{"compound": "Ba4GeS5", "space_group": "I4", "system": "at 2 GPa", "method": "LDA", "theoretical band gap [eV]": 1.67}
{"compound": "SnGeSb2S5", "space_group": "R3m", "method": "HSE03", "remark": "doubtful: the gap is so narrow that the bands may be crossed or inverted", "theoretical band gap [eV]": 0.13}
{"compound": "BaS", "space_group": "R3m", "system": "on the lattice of SrS", "method": "GW (G0W0 from r2SCAN)", "theoretical band gap [eV]": 3.36, "expt.": "unstrained BaS (NaCl type, Fm-3m): band gap 3.81 eV (single crystal, 2 K, indirect, X conduction band to Gamma valence band)"}
{"compound": "LiSe5S3", "space_group": "P1", "method": "LDA", "theoretical band gap [eV]": 0.00}
{"compound": "Zr2AgAuZn2", "space_group": "Amm2", "method": "HISS", "theoretical band gap [eV]": 0.00}
{"compound": "Zr2Ga", "space_group": "I4/mmm", "method": "GGA-PBEsol", "theoretical band gap [eV]": 0.00, "expt.": "Zr2Ga (C16, I4/mcm): band gap 0 eV (a metal, no gap)"}
{"compound": "Pd3In", "space_group": "Pm-3m", "system": "+0.8% [110] uniaxial strain", "method": "HSE06", "theoretical band gap [eV]": 0.00}
{"compound": "Rb2InAsI6", "space_group": "R3", "system": "at 1 GPa", "method": "HISS+SOC", "remark": "doubtful: the k-points may have missed a band edge, or a crossing of bands", "theoretical band gap [eV]": 0.29}
{"compound": "Pd5Mg", "space_group": "P-62m", "method": "rSCAN", "theoretical band gap [eV]": 0.00}
{"compound": "GeTeSe", "space_group": "P3m1", "method": "GGA-PBEsol", "theoretical band gap [eV]": 0.00}
{"compound": "Cs2AgAuTe2", "space_group": "P-6m2", "system": "uniaxially strained by +1% along [0001], zero transverse strain", "method": "MS2", "theoretical band gap [eV]": 0.00}
{"compound": "MgCrO4", "space_group": "Cmcm", "system": "in the unit cell of MgMoO4", "method": "r²SCAN", "theoretical band gap [eV]": 2.36}